DD-PBE0 on HSE06 geometries run on monoclinic ZrO2 (space group P21/c, monoclinic), Ta–H complex (Ta_Zr–H_i), charge +1, spin 1/2, about C1 symmetry, nucleus: Zr with 7 O at 2.05 to 2.26 Å, 3.54 Å from the atom with the most spin (remark: hardly checked against measurements for such a metal; this charge is never the stable one; the isotropic part is numerically unsure by about 3 MHz; the isotropic part lacks core polarization) finished: isotropic component of the ⁹¹Zr hyperfine tensor = -6.52 MHz
HSE run on HfZrO4 (space group Pc), Ga on Hf's site next to W on Hf's site, polar orthorhombic phase, Hf and Zr in alternate (001) planes, charge 0, spin 1/2, about C1 symmetry, nucleus: Zr with 7 O at 2.02 to 2.32 Å, 3.46 Å from the atom with the most spin (remark: hardly checked against measurements for such a metal; the isotropic part is numerically unsure by about 3 MHz; the isotropic part lacks core polarization) finished: isotropic component of the ⁹¹Zr hyperfine tensor = -10.5 MHz